compound & symmetry & case & method & remark & result \\
\hline
LaPd$_{0.25}$Ti$_{0.75}$O$_{3}$ & Pnma & random solid solution & r²SCAN+U & The cell didn't keep the structure that is given, since its atoms moved up to 1.2 Å from their sites, so its values are those of a distorted form & mean abs. μ$_{spin}$ in Ti spheres 0.12 μB; mean abs. μ$_{spin}$ in Pd spheres 0.26 μB \\
Tm$_{2}$Mn$_{3}$Si$_{5}$(101) surface & P4/mnc & top layer Tm$_{2}$Si$_{2}$, then 2 Si & r²SCAN & - & vertical relaxation of surface silicon (negative towards the centre of the slab) -0.10 Å; vertical relaxation of surface thulium (negative towards the centre of the slab) -0.16 Å \\